DFT results

Sc4Sb2PS (Cmmm, No. 65) by HSE06 -> calculated VBM–CBM gap 0.00 eV